{"compound": "fluorinated α-Al2O3 (0001) surface with 15.3 bridging F/nm², after uptake of 1.5 HF/nm²", "system": "1.37 nm² cell", "method": "r2SCAN+rVV10", "remark": "a rebuilt layer, which a real surface needn't reach; from a provisional projection", "mean ICOHP of the intact back bonds to F, O before the modification (lifted surface Al bonded to 1 F of the added atoms) [eV]": -5.36, "mean ICOHP of the intact back bonds to F, O after the modification (lifted surface Al bonded to 1 F of the added atoms) [eV]": -5.24}